tetragonal BaTiO3 (P4mm), -3% uniaxial strain along [001] by vdW-DF-C09 -> E_strain 5.825 meV per atom, σ_uniaxial (tensile > 0) -5.740 GPa
cubic indium nitride, -2.4% biaxial strain parallel to (001), zero out-of-plane strain by GFN1-xTB (tight binding) -> E_strain 11.30 meV per atom, mean in-plane normal stress in the tension-positive convention -4.585 GPa
niobium chromium aluminum carbide NbCrAlC (P-6m2, no. 187), ε_biax = +1.6% in the (11-20) plane by PET-OMAD-S (machine-learned potential) -> E_strain 6.537 meV per atom, mean in-plane normal stress in the tension-positive convention 5.039 GPa
HfCo4Al8 (I4/mmm), +3% biaxial strain in the (110) plane by MACE-MPA-0 (machine-learned potential) -> E_strain 20.65 meV per atom, mean in-plane normal stress in the tension-positive convention 7.603 GPa
B2 AlPd, +1% biaxial strain parallel to (110), zero out-of-plane strain by MEAM (force field) -> E_strain 2.836 meV per atom, mean in-plane normal stress in the tension-positive convention 3.338 GPa
lanthanum yttrium lutetium oxide La2YLuO6 (Pm, no. 6), uniaxially strained by +3% along [100], zero transverse strain by DFT-PBE -> E_strain 5.264 meV per atom, σ_uniaxial (tensile > 0) 3.973 GPa
LiC (Immm), +3% uniaxial strain along [001] by DFT-PBE -> E_strain 2.068 meV per atom, σ_uniaxial (tensile > 0) 2.381 GPa
silver copper gallium selenide AgCuGa2Se4 (I-4, no. 82), ε_biax = +2% in the (001) plane by PET-MAD-S 1.6 (machine-learned potential) -> E_strain 3.461 meV per atom, mean in-plane normal stress in the tension-positive convention 1.181 GPa